Within DFT (r2SCAN), the Ca4Se3 (11-20) surface (space group R-3m, #166) (thickness t = 10.3 Å) (remark: doubtful) is found to have a mean density of states in a window of roughly ±0.2 eV centred on EF of 0.284 states/eV per atom.
Within r²SCAN+D3(BJ)-ATM, the (11-20) surface of YAgAl (space group P-6m2) (9.1 Å film) (remark: doubtful: the cells may differ in a second way, such as a distortion that only some of them made, so their differences needn't come from the stated change) is found to have a mean density of states in a window of roughly ±0.2 eV centred on EF of 0.786 states/eV per atom.
Within DFT (r2SCAN), the PtAuAg2 (11-20) surface (space group R-3m, #166) (thickness t = 7.0 Å) (remark: doubtful) is found to have a mean density of states in a window of roughly ±0.2 eV centred on EF of 0.343 states/eV per atom.
Within DFT (LDA), IrRhNi2 (space group I-4m2, #119) is found to have a mean density of states in a window of roughly ±0.2 eV centred on EF of 1.309 states/eV per atom and an average Fermi velocity of 2.947 10⁵ m/s.
Within MGGAC, MgSc2Ni (space group P4/mmm) is found to have a mean density of states in a window of roughly ±0.2 eV centred on EF of 0.662 states/eV per atom and an average Fermi velocity of 3.930 10⁵ m/s.
Within hybrid DFT (HSE06), the (100) surface of Zr4RhGe (space group I422) (6.5 Å film) is found to have a mean density of states in a window of roughly ±0.2 eV centred on EF of 0.871 states/eV per atom.
the Ti2CoAl (11-20) surface (space group R3m, #160) (thickness t = 8.5 Å) was studied in DFT (r2SCAN) (remark: doubtful), where its mean density of states in a window of roughly ±0.2 eV centred on EF equals 0.685 states/eV per atom, its spin polarization near EF equals -3.44 % and its maximum spin magnetic moment on a single atom equals 1.472 μB.
the Hf2AlC MAX phase (10-10) surface (thickness t = 5.6 Å) was studied in hybrid DFT (HSE06), where its mean density of states in a window of roughly ±0.2 eV centred on EF equals 0.598 states/eV per atom.
Within hybrid DFT (HSE06), Ta8Ni (space group I4/mmm, #139) is found to have a mean density of states in a window of roughly ±0.2 eV centred on EF of 0.632 states/eV per atom.
Within DFT-PBEsol, the Au3Cu2 (110) surface (space group I4/mmm, #139) (thickness t = 4.0 Å) (remark: doubtful) is found to have a mean density of states in a window of roughly ±0.2 eV centred on EF of 0.336 states/eV per atom.
Within hybrid DFT (HSE06), the Hf2PdCu (110) surface (space group P4/mmm, #123) (thickness t = 6.9 Å) is found to have a mean density of states in a window of roughly ±0.2 eV centred on EF of 0.893 states/eV per atom.
Within r²SCAN+rVV10, the (110) surface of MgLaNiAl (space group Cmc21) (11.9 Å film) is found to have a mean density of states in a window of roughly ±0.2 eV centred on EF of 0.565 states/eV per atom.
the SrScPd2Al (100) surface (space group I-4m2, #119) (thickness t = 4.3 Å) was studied in DFT-PBEsol, where its mean density of states in a window of roughly ±0.2 eV centred on EF equals 0.825 states/eV per atom.
Within AM05, the Au5Cu6Zn (001) surface (space group Immm, #71) (thickness t = 5.9 Å) (remark: doubtful) is found to have a mean density of states in a window of roughly ±0.2 eV centred on EF of 0.352 states/eV per atom.
Within DFT-PBEsol, the Sc2Pd2Sn (100) surface (space group P4/mbm, #127) (thickness t = 11.2 Å) is found to have a mean density of states in a window of roughly ±0.2 eV centred on EF of 0.562 states/eV per atom.
the Pt5Cu4 (100) surface (space group I4/mmm, #139) (thickness t = 12.1 Å) was studied in r²SCAN+SOC, where its mean density of states in a window of roughly ±0.2 eV centred on EF equals 0.939 states/eV per atom.
the MgYNiCu (110) surface (space group F-43m, #216) (thickness t = 4.6 Å) was studied in DFT (r2SCAN) (remark: doubtful: the k-mesh, or the interpolation on it, may be too coarse), where its mean density of states in a window of roughly ±0.2 eV centred on EF equals 0.689 states/eV per atom.
The (100) surface of YCuSb2 (space group P4/nmm) (4.3 Å film) was studied in DFT-PBEsol, where its mean density of states in a window of roughly ±0.2 eV centred on EF equals 0.377 states/eV per atom.
CoPdNi2 (space group R3m, #160) was studied in WC, where its mean density of states in a window of roughly ±0.2 eV centred on EF equals 1.239 states/eV per atom, its average Fermi velocity equals 2.819 10⁵ m/s, its spin polarization near EF equals -71.23 % and its maximum spin magnetic moment on a single atom equals 1.772 μB.
The (001) surface of AgZn4 (space group Immm) (20.4 Å film) was studied in DFT (LDA), where its mean density of states in a window of roughly ±0.2 eV centred on EF equals 0.349 states/eV per atom.
Within DFT-PBEsol, Au6GeBi2 (space group P-3m1, #164) is found to have a mean density of states in a window of roughly ±0.2 eV centred on EF of 0.330 states/eV per atom.
the Pt3Al2 (0001) surface (space group P6_3/mmc, #194) (thickness t = 19.4 Å) was studied in SOGGA, where its mean density of states in a window of roughly ±0.2 eV centred on EF equals 0.285 states/eV per atom.
Within vdW-DF2, Cs2NaTiCl6 (space group Fm-3m, #225) is found to have a mean density of states in a window of roughly ±0.2 eV centred on EF of 0.769 states/eV per atom, a spin polarization near EF of 100 % and a maximum spin magnetic moment on a single atom of 0.869 μB.
TiNb2Mo6 (space group P-1, #2) was studied in DFT-PBEsol, where its mean density of states in a window of roughly ±0.2 eV centred on EF equals 0.645 states/eV per atom, its GH equals 92.46 GPa, its Hill-averaged Young's modulus equals 245.5 GPa, its isotropic Poisson ratio (VRH) equals 0.328, its longitudinal sound speed in the polycrystalline material equals 6.167 km s⁻¹ and its transverse sound velocity vt of the polycrystalline aggregate equals 3.121 km s⁻¹.
Within hybrid DFT (HSE06), the TaNiSi (100) surface (space group Pnma, #62) (thickness t = 12.3 Å) is found to have a mean density of states in a window of roughly ±0.2 eV centred on EF of 0.567 states/eV per atom.
TiVC (space group R3m, #160) was studied in DFT (r2SCAN), where its mean density of states in a window of roughly ±0.2 eV centred on EF equals 0.833 states/eV per atom and its average Fermi velocity equals 2.824 10⁵ m/s.
Within hybrid DFT (HSE06), the (110) surface of Ba2SrMg (space group P4mm) (9.0 Å film) is found to have a mean density of states in a window of roughly ±0.2 eV centred on EF of 1.120 states/eV per atom.
Within DFT (r2SCAN), the LaIr4B4 (001) surface (space group P4_2/n, #86) (thickness t = 4.0 Å) is found to have a mean density of states in a window of roughly ±0.2 eV centred on EF of 0.373 states/eV per atom.
Within DFT (r2SCAN), the RhSn4 (110) surface (space group I4_1/acd, #142) (thickness t = 4.4 Å) is found to have a mean density of states in a window of roughly ±0.2 eV centred on EF of 0.435 states/eV per atom.
the WRh3 (111) surface (space group Pm-3m, #221) (thickness t = 11.0 Å) was studied in hybrid DFT (HSE06), where its mean density of states in a window of roughly ±0.2 eV centred on EF equals 0.509 states/eV per atom.
Within HSE12, the Ta2NiGe (100) surface (space group P2_1/m, #11) (thickness t = 9.6 Å) is found to have a mean density of states in a window of roughly ±0.2 eV centred on EF of 0.407 states/eV per atom.
the La2Cu3Si (10-10) surface (space group P6_3/mmc, #194) (thickness t = 14.3 Å) was studied in vdW-DF-cx, where its mean density of states in a window of roughly ±0.2 eV centred on EF equals 0.626 states/eV per atom.